Computed values

According to r2SCAN meta-GGA, GeF3 [P42/mcm] has a conduction-band density-of-states effective mass of 1.0 m_e, a NC (300 K) of 2.6e+19 cm^-3, a gap to the next-higher conduction band of 0.82 eV, an effective mass (holes) of 1.1 m_e, a hole density-of-states effective mass of 1.9 m_e and a valence-band effective DOS at 300 K of 6.6e+19 cm^-3.